Sc2Zr5GeS14 (space group P-1), (001) surface
functional: r2SCAN meta-GGA
valence band maximum below the vacuum level: 6.38 eV

Chevrel-phase MgMo3Se4 (space group P-1), (100) surface
functional: r2SCAN+rVV10
valence band maximum below the vacuum level: 4.90 eV

beta-molybdenum trioxide, (001) surface plane
functional: r2SCAN+U
valence band maximum below the vacuum level: 7.99 eV
lab value: MoO3 (Pnma): ionisation energy = 9.5 eV

GeSi (space group R-3m), (10-14) surface
functional: r2SCAN meta-GGA
valence band maximum below the vacuum level: 4.97 eV

AlBeCuSiPN5 (space group C2221), (130) surface plane
functional: r2SCAN meta-GGA
valence band maximum below the vacuum level: 4.97 eV

Ba4Cu3O8 (space group Cmcm), (010) surface plane
functional: r2SCAN+U+rVV10
valence band maximum below the vacuum level: 4.49 eV

Au2SiS3 (space group Fmmm), (010) surface
functional: r2SCAN+rVV10
valence band maximum below the vacuum level: 5.87 eV

CuBiSe2 (space group P-3m1), (0001) surface plane
functional: r2SCAN+rVV10
valence band maximum below the vacuum level: 5.18 eV

NbAcO4 (space group Cmc21), (010) surface plane
functional: r2SCAN+rVV10
valence band maximum below the vacuum level: 6.56 eV

PtGe2Te2I4 (space group P-3m1), (0001) surface plane
functional: r2SCAN+rVV10
valence band maximum below the vacuum level: 4.72 eV

hexagonal lanthanum oxide, (01-11) surface plane
functional: r2SCAN+rVV10
valence band maximum below the vacuum level: 5.05 eV

PdZn17HgTe18 (space group Pmn21), (010) surface plane
functional: r2SCAN meta-GGA
valence band maximum below the vacuum level: 4.87 eV